First-principles data

w-AlN by py-sc-fermi, on r2SCAN's energies with HSE06's band edges => Fermi level relative to the VBM at 700 K 1.59 eV, log₁₀(p/cm⁻³) at 700 K 8.8
Hg2CdTe2S in Cmc21, (100) surface by r2SCAN+rVV10 => specific surface energy 0.23 J m-2
IrZn15Sn16Sb32 in P-4, no. 81 by HSEsol => calculated bandgap energy 0.00 eV
Sc2In4O9 in P-3c1, no. 165 by DD-r2SCANH with spin-orbit coupling => calculated bandgap energy 4.96 eV
Tl2HgSiSe4 in I-42m, no. 121 by r2SCAN => shear modulus 11 GPa, Young modulus 30 GPa
stannite Cu2ZnSiTe4 by r2SCAN => energy cost of the most favourable interchange of two atoms of different species 0.16 eV
Hf4Pt2In5 in P2/m by r2SCAN => mean atomic volume 21.1 Å^3/atom
La2MgTiO6 in P21/c, no. 14, gap: HSE06, wavelength: 589, thickness: 500 by r2SCAN+U with independent particles and HSE06's gap => spread in the absorption edge across light polarizations 0.15 eV, α at λ = 589 nm 0.00 per μm, theoretical maximum solar cell efficiency for a film 500 nm thick 0.0 %, ε_∞ (IPA) 4.45, Abbe no. 32.8
Cs3YTe3 in C2/m, no. 12 by r2SCAN => calculated bandgap energy 2.44 eV
Mg8Cd7SnTe8Se8 in P1, no. 1 by HSEsol => mean atomic volume 30.3 Å^3/atom
GeS2 in P63mc by vdW-DF-cx => magnetization M 0.00 μ_B/atom
ZnTe in P6422, no. 181, gold at the zinc position (AuZn) by the study of a defect (r2SCAN+rVV10, against HSE06's band edges) => defect formation energy at mid-gap under the most favorable growth conditions 0.29 eV